DFT (r2SCAN) predicts that ScHfGe₄ (space group Amm2, orthorhombic) has a net moment of 0.00 μB/atom.
DFT (r2SCAN) predicts that Th5C3H4 (space group Immm) has a net moment of 0.07 μB/atom.
r2SCAN+rVV10 gives Tl3O3F (space group Pm) a net moment of 0.00 μB/atom.
r2SCAN+U gives Cs4Ti3F12 (space group Immm) (remark: the magnetic order is undecided) a net moment of 0.11 μB/atom.
HSEsol gives RbLuHfO₄ (space group R3m, rhombohedral) a net moment of 0.00 μB/atom.
DFT (PBEsol) gives NaGeO(AsO₄) (space group C2/c, monoclinic) a net moment of 0.00 μB/atom.
DFT (PBE) predicts that HfCoGe (space group Pnma) has a net moment of 0.00 μB/atom.
r2SCAN+rVV10 predicts that HgMnBr₄ (space group R3̄m, rhombohedral) has a net moment of 0.83 μB/atom.